Formula; Case; Functional; Remark; Result
CH4 adsorbed on hydroxylated α-Al2O3(0001), with 5.1 terminal OH and 5.1 bridging OH per nm²; coverage 0.73 per nm², intact; RPBE-D3//r2SCAN+rVV10; not checked against measurements; binding energy to the surface (negative if bound) -0.18 eV
WOCl₄/CH₃-covered tetragonal WSi₂(112) (Si-terminated, 4.8 CH₃/nm²); slab area 1.24 × 10⁻¹⁴ cm² per cell; r2SCAN+rVV10//rev-vdW-DF2; "the same calculation in rev-vdW-DF2 missed its lab check on clean surfaces; includes a transfer of charge that depends on the cell, and is probably overstated"; ΔE_ads (negative for stable adsorption) -0.86 eV
SiH₂I₂* on Mo₃Si(110) (Si-terminated) with 5.9 I per nm² pre-adsorbed; slab area 1.35 × 10⁻¹⁴ cm² per cell; optB88-vdW//rev-vdW-DF2; the same calculation in rev-vdW-DF2 missed its lab check on clean surfaces; ΔE_ads (negative for stable adsorption) -0.52 eV
IrF₆/IrAl(110) adsorption system (Al/Ir-terminated, 3.9 Al/nm² preadsorbed); slab area 1.02 × 10⁻¹⁴ cm² per cell; optB88-vdW//rev-vdW-DF2; "the same calculation in rev-vdW-DF2 missed its lab check on clean surfaces; an adsorbed state may be short-lived; it may split as it lands"; ΔE_ads (negative for stable adsorption) -8.13 eV
MoCl₅(ads) on Si-terminated t-MoSi₂(112) (I precoverage = 5.6 nm⁻²); slab area 1.24 × 10⁻¹⁴ cm² per cell; rev-vdW-DF2; "this method missed its lab check on clean surfaces; the surface itself rearranges; the layer rearranges into a higher form than its reference, and a lower one may exist; the search may have missed a lower arrangement of the layer"; ΔE_ads (negative for stable adsorption) -1.12 eV
CoCp2 adsorbed on bare GaN(10-10); non-dissociative adsorption, θ = 1.01 nm⁻²; ωB97M-V//r2SCAN+rVV10; "not checked against measurements; partly dissociated, with a bond stretched by over 18%"; binding energy to the surface (negative if bound) -1.52 eV
SiCl₄ adsorbed at 3.8 SiCl nm⁻² precoverage on the Ni-terminated δ-Ni₂Si(100) surface (axes b<a<c); slab area 1.05 × 10⁻¹⁴ cm² per cell; RPBE//rev-vdW-DF2; the same calculation in rev-vdW-DF2 missed its lab check on clean surfaces; "ΔE_ads (negative for stable adsorption) 0.38 eV; adsorption energy penalty vs. the clean surface (positive = weaker binding) 0.29 eV"
Ir(Me-amd)(CO)2 adsorbed on Ir(111) precovered with 15.5 Zn per nm²; 1.61 nm² cell, Me-amd: N,N'-dimethylacetamidinate; rev-vdW-DF2; this method missed its lab check on clean surfaces; "ΔE_ads (negative for stable adsorption) -1.31 eV; adsorption energy penalty vs. the clean surface (positive = weaker binding) 2.08 eV"
RuCl₂(CO)₃(ads) on Al-precovered Ru(0001) with an Al areal density of 13.8 × 10^14 cm⁻²; slab area 1.02 × 10⁻¹⁴ cm² per cell; r2SCAN+rVV10//rev-vdW-DF2; "the same calculation in rev-vdW-DF2 missed its lab check on clean surfaces; an adsorbed state may be short-lived; it may split as it lands"; "ΔE_ads (negative for stable adsorption) -3.86 eV; adsorption energy penalty vs. the clean surface (positive = weaker binding) 1.51 eV"
HI adsorbed on the (110) face of molybdenum already covered with 2.3 cyclopentadienyl ligands per square nanometer; slab area 1.75 × 10⁻¹⁴ cm² per cell; RPBE//rev-vdW-DF2; the same calculation in rev-vdW-DF2 missed its lab check on clean surfaces; ΔE_ads (negative for stable adsorption) 0.01 eV
Rh(100) with adsorbed CH₂CF₂; -; RPBE//rev-vdW-DF2; the same calculation in rev-vdW-DF2 missed its lab check; "ΔE_ads (negative for stable adsorption) -0.55 eV; formation energy taking CH₄(g), HF(g) and H₂(g) as reference states 3.48 eV"
Pt(CH₂CHCH₂)₂ adsorbed on Si-terminated PtSi(011) (axes b < a < c) with 17.7 Pt per nm² adsorbed beforehand; slab area 1.58 × 10⁻¹⁴ cm² per cell; rev-vdW-DF2; "this method missed its lab check on clean surfaces; the surface itself rearranges"; ΔE_ads (negative for stable adsorption) -3.35 eV